crystal & space group & system & theory & remark & electron effective mass [m_e] \\
\hline
C4 Si1 Sn3 & P-43m & - & DFT (r2SCAN) & - & 0.59 \\
Cd1 Mg1 O6 Sn2 & Cm & - & DFT (LDA) & - & 0.22 \\
Ge4 N8 Si1 Sn1 & Pm & - & DFT-PBE & - & 0.24 \\
Cu1 Li2 S4 V1 & P-42m & - & BLYP & - & 2.51 \\
Ag1 Bi2 Br1 S3 & P2_1/m & - & PBE+D3(BJ) & - & 0.30 \\
Na1 S1 Sb1 Se1 & R3m & - & DFT-PBE & - & 0.20 \\
tetragonal zirconia & - & - & DFT (r2SCAN) & - & 0.81 \\
Y2TaNbO8 & Immm & - & AM05 & - & 1.01 \\
Al3 As3 In2 P2 & R3m & - & DFT-PBE & doubtful & 0.37 \\
O8 Si3 Sn1 & P2 & - & PBE+D3 & - & 0.36 \\
B3P2As & I-4m2 & - & DFT-PBEsol & - & 0.32 \\
Al1 As3 Ga3 In2 P3 & P1 & - & PBE+D3 & - & 0.06 \\
Zn2CdSn3O6 & Cm & - & DFT-PBEsol & - & 0.20 \\
Cd1 Cl4 Li2 & Fd-3m & - & PBE+D3 & - & 0.41 \\
magnesium chloride & Pmma & sheet, 3 ML & TPSS & - & 0.37 \\
PAsO4 & Pnma & - & r2SCAN+D3(BJ) & - & 1.18 \\
Bi4 S6 Sb4 Se3 Te3 & Pm & - & GLLB-SC & - & 0.23 \\
Al1 Cd1 In1 Te4 & I-4 & - & DFT (LDA) & - & 0.12 \\
C1 S1 Si1 Zn1 & R3m & - & DFT (LDA) & - & 0.32 \\
Hf1 O3 Sn1 & R-3 & sheet, 1L & r2SCAN+rVV10 & doubtful & 3.58 \\
Ge4 S1 Se2 Te1 & Pm & - & rVV10 & - & 0.24 \\
Al1 As5 Ga4 & Cm & - & DFT-PBEsol & - & 0.06 \\
C8 Si7 Sn1 & F-43m & - & DFT-PBE & - & 0.34 \\
Ba1 O6 Sr1 Zr2 & Amm2 & - & BLYP & - & 0.55 \\
Bi1 Sb1 Se1 Te2 & R3m & - & GLLB-SC & doubtful: the gap is so narrow that the bands may be inverted & 0.16 \\
bismuth telluroiodide & P6_3mc & sheet, 2 ML & PBEsol+D3 & - & 0.29 \\
ScInO3 & R3c & - & DFT (LDA) & - & 0.40 \\
Al4 As1 In8 P10 Sb1 & Cm & - & DFT-PBEsol & - & 0.09 \\
Ge2 N4 O2 Si1 Ti1 & P1 & - & DFT-PBEsol & doubtful & 1.50 \\
Cl1 Mg2 P1 & P-6m2 & - & DFT-PBE & - & 0.30 \\
CdInAlO4 & R3m & - & DFT-PBE & - & 0.21 \\
WMoO6 & Pmn21 & - & rev-vdW-DF2 & - & 0.76 \\